Calculated properties

| Compound | Symmetry | System | Method | Remark | E<sub>surf</sub> [J/m²] |
|---|---|---|---|---|---|
| (11-20) V<sub>4</sub>AlC<sub>2</sub>P surface | P-6m2, hexagonal | 7.4 Å film | PBEsol | - | 3.0 |
| ScAu2Zn | Fm-3m | (110) surface, 6.9 Å film | PET-MAD-S 1.6 (machine-learned potential) | - | 1.2 |
| (101) W<sub>5</sub>Ir<sub>4</sub>Ni surface | P4/mmm, tetragonal | 10.8 Å film | HSE06 | doubtful: it includes the strain energy of another functional's geometry | 3.5 |
| (110) Hf<sub>2</sub>ZnIn surface | P4/mmm, tetragonal | 6.4 Å film | PBEsol | - | 1.7 |
| NaLiSeO4 | I-4 | (100) surface, 7.9 Å film | SevenNet-0 (machine-learned potential) | - | 0.3 |
| (100) Au<sub>3</sub>Ag<sub>7</sub> surface | C2/m, monoclinic | 7.9 Å film | r²SCAN | - | 1.1 |
| MnAu2Ag | I-4m2 | (100) surface, 8.0 Å film | HSEsol | doubtful: it includes the strain energy of another functional's geometry | 1.3 |
| Ca2SnO4 | Pbam | (100) surface, 8.6 Å film | r²SCAN | - | 1.8 |